Computed values

## Ru₅IrGa₆ in #71
DFT-r2SCAN results
elastic constant (C44): 118 GPa
elastic constant (C55): 84.7 GPa
elastic constant (C66): 118 GPa

## Sc3SbTe2 in C2/c
r2SCAN+rVV10 results
states at the Fermi level: 0.56 per eV per atom

## SrScPuO₆ in #163
r2SCAN+U results
magnetisation: 0.085 T

## SrCaMg₂Sn₂ in #156
DFT-r2SCAN results
states at the Fermi level per eV per atom of its element (Sr 4d): 0.12
states at the Fermi level per eV per atom of its element (Ca 3d): 0.091
states at the Fermi level per eV per atom of its element (Sn 5s): 0.003
states at the Fermi level per eV per atom of its element (Sn 5p): 0.073

## Na₃PaTi₂Te₆ in #12
r2SCAN+rVV10 results
mean Bader charge (Na): 0.85 e
mean Bader charge (Pa): 1.86 e
mean Bader charge (Ti): 1.36 e
mean Bader charge (Te): -1.19 e

## Hf2MnFe in P4/mmm
DFT-r2SCAN results
reflectance (450 nm): 43 %
reflectance (550 nm): 38 %
reflectance (633 nm): 38 %
reflectance (650 nm): 39 %

## SrCaMg₂Ag₄ in #166
DFT-r2SCAN results
energy of formation: -0.2 eV/atom

## Nb₂Rh₂GaSb in #122
r2SCAN shifted to the HSE06 gap results
refractive index at 589 nm (across c): 6.25
refractive index at 589 nm (along c): 6.02

## BaAg₂SiSe₂S₂ in #5
r2SCAN+rVV10 results
field gradient Vzz (Ba): -3.49 ×10²¹ V/m²
field gradient's asymmetry (Ba): 0.45
quadrupole coupling size (Ba): 19.9 MHz
highest NQR line (Ba): 10.3 MHz
field gradient Vzz (Si): -1.23 ×10²¹ V/m²
field gradient's asymmetry (Si): 0.01

## Tl₂Pu₃TeO₁₂ in #2
r2SCAN+U results
nearest neighbours (Pu–O): 1.84 Å
nearest neighbours (Te–O): 1.91 Å
nearest neighbours (Tl–O): 2.66 Å

## Rb₂PbI₂Br₂ in #139
r2SCAN+rVV10 results
electron mass (in the ab plane): 0.22 m_e
electron mass (along c): 3.6 m_e

## Mg₃Ag₂Zn₂P₄ in #164
DFT-r2SCAN results
electrons per atom (filled shells, Ag 4d): 9.8
band centre from the Fermi level (filled shells, Ag 4d): -6.23 eV
electrons per atom (filled shells, Zn 3d): 10
band centre from the Fermi level (filled shells, Zn 3d): -8.50 eV
electrons per atom (filled shells, P 3p): 4.7
band centre from the Fermi level (filled shells, P 3p): -3.98 eV

## Fe₅CoRh₂ in #139
DFT-r2SCAN results
field gradient Vzz (Co): 0.22 ×10²¹ V/m²
field gradient's asymmetry (Co): 0.00
quadrupole coupling size (Co): 2.22 MHz
highest NQR line (Co): 0.476 MHz
field gradient Vzz (Rh): 1.11 ×10²¹ V/m²
field gradient's asymmetry (Rh): 0.00

## TiCo4Ir in F-43m
DFT-r2SCAN results
mean Bader charge (Ti): 1.51 e
mean Bader charge (Co): -0.11 e
mean Bader charge (Ir): -1.08 e

## La2In3Sn3 in Pmmm
DFT-r2SCAN results
electrons per atom (filled shells, La 5d): 2.4
band centre from the Fermi level (filled shells, La 5d): -2.48 eV
electrons per atom (filled shells, La 4f): 0.2
band centre from the Fermi level (filled shells, La 4f): -1.13 eV
electrons per atom (filled shells, In 5s): 1.2
band centre from the Fermi level (filled shells, In 5s): -5.08 eV

## Cs₂NaBrF₆ in #139
DFT-HSE06 results
calculated least direct gap: 4.77 eV
calculated band gap with spin-orbit coupling: 4.60 eV